First-principles data

Task: estimate the PBE0-D3(BJ) result for the gas-phase reaction BMe2(NHEt) → BHMe2 + HN=CHMe (remark: not checked against measurements).
Answer: reaction enthalpy ΔHr at T = 298 K 235.8 kJ mol⁻¹ and reaction entropy at a temperature of 298 K and a pressure of 1 bar 170 J/(mol K)

Task: estimate the LC-ωPBE-D3(BJ)/SMD//B3LYP-D4 with no outer waters result for the aqueous complexation reaction [Ru(H₂O)₆]³⁺ + CH₂N₅⁻ = [Ru(CH₃N₅)(OH)(H₂O)₄]²⁺ + H₂O (ligand, in any protonation state: 5-aminotetrazolate) (remark: the same calculation in ωB97M-V/SMD missed its lab check; the method's mean absolute error on like measurements is 8.8 log units).
Answer: base-10 logarithm of the binding constant K at 25 °C 23.7

Task: estimate the rev-vdW-DF2 on r²SCAN+rVV10 geometries result for the reaction B-O + HCl → B-Cl + H-O of one molecule with one B-O bond in BPSG dielectric containing three boron and two phosphorus atoms per 14 silicon atoms (represented by Si₂₈B₆P₄O₇₅) (at a representative 1.36 Å B–O bond, attacked B coordinated by 3 O, leaving O by 1 B and 1 Si, B–O–Si angle 137°) (remark: not checked against measurements; the glass is a bond-switching model).
Answer: energy of the pre-reaction complex relative to the gas-phase molecule and the bare glass 0.02 eV

Q: What does RPBE//rev-vdW-DF2 give for cyclo[CCHCHCHCH] ligand loss from Rh(cyclo[CCHCHCHCH])(CO)₂* to give Rh(CO)₂* and cyclo[CCHCHCHCH]* on Al/Rh-terminated RhAl(110) (remark: this method puts whole depositions too far uphill)?
A: The energy change of the surface reaction, each species adsorbed on its own is -0.09 eV.

Task: estimate the r2SCAN meta-GGA result for hcp-Re symmetric tilt GB, GB plane (224̄1), tilt axis [11̄00] (remark: not checked against measurements; a lower structure may exist).
Answer: work of separation relative to the crystal's relaxed free surfaces 5.37 J m⁻²

Task: estimate the GGA-PBEsol result for Hf₀.₅Zr₀.₅O₂:Ga (Pca2₁, 6.25% cation-site substitution, 1.56% of O sites vacant for charge balance) (ε_biax = +1%, (111) film, one Hf₁₅Zr₁₅Ga₂O₆₃ SQS, monodomain, axes: 1 long, 3 along P (P = 0 in fluorite)) (remark: not checked against measurements).
Answer: elastic constant C44 71 GPa, elastic constant C55 62 GPa and elastic constant C66 99 GPa

Task: estimate the PBE0-D3(BJ)//ωB97X-D3(BJ) result for the gas-phase dissociative ionization e⁻ + Mo(NMe2)3 → Mo(NMe2)2⁺ + NMe2 + 2 e⁻ (remark: not checked against measurements).
Answer: thermochemical onset at 0 K 8.85 eV

Task: estimate the RPBE ΔSCF on r²SCAN+rVV10 geometries result for a surface Al atom (bonded to 6 Ru and 2 Al, and to F of the adsorbate; 0.2 Å above the adsorbate-free surface's top heavy atom; one of 2 alike) beside intact adsorbed TiF4 on bare RuAl(110) (coverage 1.00 per nm²) (remark: its lab check passed, but had no case like this; its calibration, in a metal, may not carry over).
Answer: Al 2p3/2 core-level binding energy (CLBE, Fermi-level reference, aligned to one measured peak) 72.42 eV